Computed values

## C on Si's site near the interface of nitrided SiO2 on the polar faces of 4H-SiC, 1.9 Å inside amorphous SiO2 from interface 2 between nitrided SiO2 and the (000-1) C face of 4H-SiC, 4-fold O-coordinated site
HSE06 results
remark: one site in one model; includes a wider rearrangement of the stack; its rebonding leaves an atom further out short of a bond; involves a charge that breaks a bond of the interface's own; not converged with the cell's size; this method missed its lab check
vertical level above valence band of 4H-SiC (charge -1 to -2): 2.80 eV
relaxation energy after the vertical transition (charge -1 to -2): 0.58 eV
mass-weighted displacement ΔQ between the charge states (-1/-2): 1.4 amu^½ Å